DFT results

MACE-MPA-0 (machine-learned potential) gives Sc₂Rh₄CdAl in #123 a softest optical mode frequency at q = 0 (negative if unstable) of 114.3 1/cm.
DFT (LDA) predicts that Ag₂InSn in #11 has a N(E) within ~0.4 eV of EF of 0.344 states/eV per atom.
DFT-PBEsol gives VF₃Cl in #221 a maximum local spin moment of 1.676 Bohr magnetons.
MACE-MPA-0+D3(BJ) (machine-learned potential) predicts that Sn3ZrS3Se5 in Cm has a mean atomic volume of 24 Å^3/atom.
PBEsol+DMFT gives Hf₆IrCo in #139 a theoretical bandgap energy of 0.0 eV.
DFT-r2SCAN gives Hf5C4O in Immm a Debye characteristic temperature from elastic data of 538.4 K.
OFR2 gives divanadium phosphide in #62 a mean atomic volume of 12 Å^3/atom.
DFT-r2SCAN predicts that Mn₅Ga₂Pb in #119 (remark: not the ground state) has a ΔEf of 0.0 eV atom⁻¹.
LAK gives Rb₂CdGeSe₄ in #82 an electron effective mass m* of 0.32 m_e.
vdW-DF-C09 predicts that VPt₄Ni₃Si₄ in #6 has a theoretical bandgap energy of 0.0 eV.
PET-OMat-S (machine-learned potential) gives Hf₂RhCu₃Al₂ in #156 a G_Hill of 61.51 GPa, a VRH-averaged elastic modulus E of 160.5 GPa, an elastic modulus C11 of 220.6 GPa, an elastic modulus C12 of 104.7 GPa, an elastic modulus C13 of 86.00 GPa and an elastic modulus C33 of 240.6 GPa.
DFT-r2SCAN predicts that TaMoCr₂C₂ in #6 has a density ρ of 9.795 g/cc, a nearest-neighbor distance averaged over all atoms of 2.026 angstrom, a lattice parameter along the a axis of 4.614 angstrom, a unit-cell parameter b of 2.943 angstrom, a c of 5.073 angstrom and a β (conventional cell) of 94.80 °.
DFT-PBEsol gives Ba₂Au₂HfS₅ in #12 a N(E) within ~0.2 eV of EF of 0.075 states/eV per atom.
HSEsol gives Y₄BiS₃ in #139 a B0 of 89 GPa.
DFT-r2SCAN predicts that MgMnCu₄Cd₂ in #123 has a R at 589 nm of 77.18 %, an index of refraction at 589 nm of 1.265, an extinction coefficient k at 589 nm of 4.127, an index of refraction at 193 nm of 0.800 and an extinction coefficient k at 193 nm of 1.705.
DFT-PBEsol predicts that Cs₂CdGeTe₄ in #121 has an orientationally averaged effective hole mass (harmonic average) of 0.466 m_e.